According to r²SCAN+rVV10, Mo(CO)6 on the bare (111) surface of bixbyite Y2O3 (0.52 intact molecules per nm²) has a surface preparation energy (distortion to the adsorption geometry) of 1.31 eV, a deformation energy of the adsorbate of 1.90 eV, an interaction energy of adsorbate and substrate frozen in their adsorbed geometries of -5.30 eV and an E_c^nl contribution to E_ads of -0.59 eV. At the HSE06 on r²SCAN+rVV10 geometries level, HfO2 + 12.5 at.% Sn (cation basis), orthorhombic Pbca, antipolar (no applied stress, one SQS realization with cell contents Hf28Sn4O64) (remark: not checked against measurements) shows a computed band-gap energy (counting any defect levels) of 5.62 eV.